DFT results

1. wurtzite mercury telluride (10-10), 12.0 Å thick film: GGA-PBEsol mean nearest-neighbor separation 2.773 Å, extent of the slab's atomic coordinates along the surface normal 9.796 Å, min. internuclear distance 2.711 Å
2. wurtzite cadmium selenide (11-20) [P63mc], 6.4 Å thick film: GGA-PBEsol ionization potential (IP) 5.85 eV; vs experiment: CdSe (wurtzite, P63mc): ionisation energy 6.62 eV (photothreshold)
3. TiSTe, sheet, with +1% equibiaxial strain applied in the sheet plane: GGA-PBE (remark: doubtful) electron work function 5.00 eV
4. MnCoPtNi [Pmm2]: SevenNet-l3i5 (machine-learned potential) G_H 85.29 GPa, Hill-averaged Young's modulus 222.9 GPa, Poisson's ratio (Hill) 0.306, polycrystalline P-wave velocity 5.039 km/s, v_t (polycrystal) 2.662 km/s, elastic Debye temperature θ_D 379.9 K
5. rock salt magnesium oxide (110), 9.0 Å thick film: LAK ionization potential (IP) 4.97 eV; vs experiment: MgO (Fm-3m): ionisation energy 9.1 eV (UPS)
6. α-magnesium hydride (001), 15.0 Å thick film: r2SCAN meta-GGA electron affinity (EA) 1.72 eV
7. NbSiC2 (10-10) [P63mc], 13.8 Å thick film: SevenNet-l3i5 (machine-learned potential) surface energy σ 1.42 J/m^2
8. CaPbTe2 (11-20) [R-3m], 9.0 Å thick film: GGA-PBEsol computed smallest direct gap 1.677 eV